intermetallic ScPd₂Zn₃ (P6/mmm), (11-20) surface plane, terminated by ScPd₂Zn over 2 Zn and, on the other side, terminated by 2 Zn over ScPd₂Zn
functional: r²SCAN
surface energy averaged over both terminations: 1.31 J/m²
average isotropic surface stress (positive = tensile): 1.6 N/m

ZnMnHfS4 (Imma), (011) surface, ending in half a plane of S over Zn and, on the other side, ending in half a plane of S over S
functional: r²SCAN
surface energy averaged over both terminations: 0.98 J/m²
average isotropic surface stress (positive = tensile): 0.0 N/m

L12 Pd₃Y, (110) surface plane, terminated by 2 Pd over YPd and, on the other side, terminated by YPd over 2 Pd
functional: r²SCAN
surface energy averaged over both terminations: 1.68 J/m²
average isotropic surface stress (positive = tensile): 0.9 N/m

FeNiAl2 (P4/mmm), (100) surface, ending in NiAl over FeAl and, on the other side, ending in FeAl over NiAl
functional: r²SCAN
surface energy averaged over both terminations: 2.09 J/m²
average isotropic surface stress (positive = tensile): 1.9 N/m

B2 ScRu (Pm-3m), (100) surface, ending in Ru over Sc and, on the other side, ending in Sc over Ru
functional: r²SCAN
surface energy averaged over both terminations: 2.27 J/m²
average isotropic surface stress (positive = tensile): 0.7 N/m

La₃WO₉B (P6₃), (11-21) surface plane, terminated by O over O₂B and, on the other side, terminated by O over 3 O
functional: r²SCAN
surface energy averaged over both terminations: 0.91 J/m²
average isotropic surface stress (positive = tensile): 1.2 N/m

FeAl₃Si₂ (iron aluminum silicide) (Pbcn), (110) surface plane, terminated by Al₂Si₂ over Al and, on the other side, terminated by Al over Si
functional: r²SCAN
surface energy averaged over both terminations: 1.32 J/m²
average isotropic surface stress (positive = tensile): 3.2 N/m

intermetallic VAu₂ (Immm), (011) surface plane, terminated by V over Au and, on the other side, terminated by Au over Au
functional: r²SCAN
surface energy averaged over both terminations: 1.75 J/m²
average isotropic surface stress (positive = tensile): 0.7 N/m

CsNi₂F₆ (cesium nickel fluoride) (Fd-3m), (100) surface plane, terminated by 2 F (out of CsF₄) over F and, on the other side, terminated by CsF₂ (out of CsF₄) over F
functional: r²SCAN
surface energy averaged over both terminations: 0.75 J/m²
average isotropic surface stress (positive = tensile): 0.3 N/m

SrAu6In4 (P-6), (10-10) surface, ending in half a plane of Au over Au and In and, on the other side, ending in half a plane of Au over Au, In, In, Au, Au and Sr
functional: r²SCAN
surface energy averaged over both terminations: 0.73 J/m²
average isotropic surface stress (positive = tensile): 0.2 N/m

Si2BP (I-42d), (001) surface, ending in 2 Si over BP and, on the other side, ending in BP over 2 Si
functional: r²SCAN
surface energy averaged over both terminations: 1.81 J/m²
unoccupied surface-state depth (Ec − Ess): 0.44 eV
average isotropic surface stress (positive = tensile): 1.6 N/m

Ca3Au2Ga4 (C2/m), (001) surface, ending in Ga over Ca and, on the other side, ending in Au over CaGa
functional: r²SCAN
surface energy averaged over both terminations: 0.77 J/m²
average isotropic surface stress (positive = tensile): -0.1 N/m

La₅Ru₁₉P₁₂ (lanthanum ruthenium phosphide) (P-62m), (11-20) surface plane, terminated by 2 P over 2 Ru and, on the other side, terminated by La over 2 Ru and 2 P
functional: r²SCAN
surface energy averaged over both terminations: 1.92 J/m²
average isotropic surface stress (positive = tensile): 1.4 N/m

Ba₂HgS₃ (barium mercury sulfide) (Pnma), (001) surface plane, terminated by Ba over S and, on the other side, terminated by Hg over S
functional: r²SCAN+rVV10
surface energy averaged over both terminations: 0.55 J/m²
height of occupied surface states above the valence-band maximum (VBM): 0.15 eV
average isotropic surface stress (positive = tensile): 0.5 N/m

GdZnTl (P63/mmc), (10-11) surface, ending in Gd over Zn and, on the other side, ending in Zn over Tl
functional: r²SCAN
surface energy averaged over both terminations: 1.10 J/m²
average isotropic surface stress (positive = tensile): 0.8 N/m

NbNiB₂ (niobium nickel boride) (Pnma), (100) surface plane, terminated by 2 Ni over Nb and, on the other side, terminated by Nb over B
functional: r²SCAN
surface energy averaged over both terminations: 3.16 J/m²
average isotropic surface stress (positive = tensile): 2.7 N/m

intermetallic RbAu₅ (P6/mmm), (0001) surface plane, terminated by 3 Au over RbAu₂ and, on the other side, terminated by RbAu₂ over 3 Au
functional: r²SCAN
surface energy averaged over both terminations: 0.85 J/m²
average isotropic surface stress (positive = tensile): 1.6 N/m

antiperovskite CdNi₃N, (100) surface plane, terminated by NiCd over Ni₂N and, on the other side, terminated by Ni₂N over NiCd
functional: r²SCAN
surface energy averaged over both terminations: 1.47 J/m²
average isotropic surface stress (positive = tensile): 4.2 N/m

intermetallic Mg₇In (I4/mmm), (001) surface plane, terminated by MgIn over 2 Mg and, on the other side, terminated by 2 Mg over 2 Mg and 2 Mg
functional: r²SCAN
surface energy averaged over both terminations: 0.77 J/m²
average isotropic surface stress (positive = tensile): 0.9 N/m

intermetallic TaFeCoGa (F-43m), (111) surface plane, terminated by half a plane of Fe over Ga and, on the other side, terminated by half a plane of Fe over Ta
functional: r²SCAN
surface energy averaged over both terminations: 2.63 J/m²
average isotropic surface stress (positive = tensile): 2.6 N/m

ScInP₂O₈ (I-4m2), (310) surface plane, terminated by O (out of InPO₂) over O, O, ScP and O and, on the other side, terminated by O over O, InPO (out of InPO₂) and O
functional: r²SCAN
surface energy averaged over both terminations: 0.86 J/m²
height of occupied surface states above the valence-band maximum (VBM): 0.36 eV
unoccupied surface-state depth (Ec − Ess): 0.48 eV
average isotropic surface stress (positive = tensile): 2.2 N/m

filled skutterudite Fe₄UP₁₂, (310) surface plane, terminated by 2 P over U (out of UFe₂), P, 2 P and 2 Fe and, on the other side, terminated by P over 2 P, 2 Fe (out of UFe₂), 2 P, P and P
functional: r²SCAN
surface energy averaged over both terminations: 1.75 J/m²
average isotropic surface stress (positive = tensile): 0.3 N/m

L12 Zn₃Ti (Pm-3m), (110) surface plane, terminated by 2 Zn over TiZn and, on the other side, terminated by TiZn over 2 Zn
functional: r²SCAN
surface energy averaged over both terminations: 1.78 J/m²
average isotropic surface stress (positive = tensile): 0.7 N/m

PtGaCrO₆ (platinum gallium chromium oxide) (P4₂nm), (001) surface plane, terminated by GaO₂ over PtO₂ and, on the other side, terminated by CrO₂ over PtO₂
functional: r²SCAN
surface energy averaged over both terminations: 1.79 J/m²
average isotropic surface stress (positive = tensile): 1.5 N/m

CdAg₂GeS₄ (I-42m), (101) surface plane, terminated by half a plane of Cd over S
functional: r²SCAN
surface energy averaged over both terminations: 0.46 J/m²
average isotropic surface stress (positive = tensile): -0.1 N/m

CrS₂ (chromium disulfide) (R3m), (0001) surface plane, terminated by S over Cr
functional: r²SCAN+rVV10
surface energy averaged over both terminations: 0.19 J/m²
cleavage energy: 23.8 meV/Å^2
average isotropic surface stress (positive = tensile): 0.1 N/m

Cu₂AgPS₄ (I-42m), (101) surface plane, terminated by half a plane of Ag over S
functional: r²SCAN
surface energy averaged over both terminations: 0.37 J/m²
average isotropic surface stress (positive = tensile): -0.5 N/m

intermetallic PtCuIn₄ (P4/mmm), (001) surface plane, terminated by Cu over 2 In and, on the other side, terminated by 2 In over Pt
functional: r²SCAN
surface energy averaged over both terminations: 1.00 J/m²
average isotropic surface stress (positive = tensile): -0.4 N/m

intermetallic TbCu₄Al₈ (I4/mmm), (100) surface plane, terminated by half a plane of Al over Al and 4 Cu and, on the other side, terminated by half a plane of Al over TbAl₄
functional: r²SCAN
surface energy averaged over both terminations: 1.19 J/m²
average isotropic surface stress (positive = tensile): 2.4 N/m

Nd₂AlGe₆ (neodymium aluminum germanide) (C2/m), (11-1) surface plane, terminated by half a plane of Ge over Al and, on the other side, terminated by half a plane of Ge over 3 Ge
functional: r²SCAN
surface energy averaged over both terminations: 0.93 J/m²
average isotropic surface stress (positive = tensile): 1.0 N/m

Ba₇TeSe₅ (Cmcm), (010) surface plane, terminated by half a plane of Ba over 2 Ba and Te and, on the other side, terminated by half a plane of Ba over 2 Ba and 2 Se
functional: r²SCAN+rVV10
surface energy averaged over both terminations: 0.80 J/m²
average isotropic surface stress (positive = tensile): -0.3 N/m

Pd₄Sb (palladium antimonide) (I4/m), (110) surface plane, terminated by Sb over Pd and, on the other side, terminated by Pd over Pd and Pd
functional: r²SCAN
surface energy averaged over both terminations: 1.38 J/m²
average isotropic surface stress (positive = tensile): 2.5 N/m